Computed values

Task: estimate the r2SCAN result for the (010) surface plane of Mo₃Zr₂Ge₄ in P2₁/c (10.2 Å thick layer).
Answer: E_surf 1.89 J/m2

Q: What does r2SCAN give for manganese incorporated on the cobalt sublattice (4-fold site) in Co₆MgAsP₃ in P6̄m2 (1 out of 18)?
A: The D(E) averaged from about 0.4 eV below to about 0.4 eV above E_F is 0.602 states/eV per atom.

Task: estimate the r2SCAN result for chlorine incorporated on the oxygen sublattice in AuYBa₂O₆ in Fm3̄m (1 out of 24).
Answer: average bond length at the dopant site (2 nearest neighbors) 2.364 angstrom and change in cell volume per atom 3.697 %

Q: What does r2SCAN+D4 give for Sr₄N₂BrI in R3̄m?
A: The theoretical largest spacing between adjacent energy levels near the Fermi level is 2.273 eV and the theoretical energy of the lowest unoccupied state relative to the highest occupied state is 2.273 eV.